Mg_Ir in a-Ir45Ta55 (averaged over sites) was studied in RPBE on r²SCAN geometries (remark: not checked against measurements; a learned potential made the glass; only 2 sites gave a value; sites were chosen for an easy hop of the host's atom), where its binding energy to a neighbouring Ir vacancy (positive if they attract) equals -0.27 eV.